[DFT (r2SCAN)] CrFe3Te4 [P-43m]: net magnetization = 1.5 μB/atom